| Crystal | Space group | Theory | Theoretical energy band gap [eV] |
|---|---|---|---|
| Zn₂Hg₂MgTe₅ | Imm2 | HSE06 | 1.1 |